DFT results

Ga2In3P5 [I-4m2]
functional: PBE
bulk modulus K: 66 GPa